First-principles data

Calculations on Ga2AlAs3 [C222] with DFT-PBEsol yield a polycrystalline shear modulus in the Voigt-Reuss-Hill approximation of 41.78 GPa, an E_Hill of 104.6 GPa, a Poisson's ratio ν_H in the Hill approximation of 0.252, a Vickers hardness (empirical model) of 6.309 GPa and a polycrystalline longitudinal sound velocity of 5.149 km/s.